Simulation summary

compound & space group & case & theory & remark & ΔE_seg (site adjacent to the fault plane, nearest position, negative = segregation favored) [eV] & minimum segregation energy among sites near the fault, negative if attractive [eV] \\
\hline
Ru (elemental ruthenium) & P63/mmc & Be_Ru at the unstable stacking fault along the 1/3[-12-10] slip path on (10-10) & PBEsol on r2SCAN geometries & not checked against measurements & -0.190 & -0.592 \\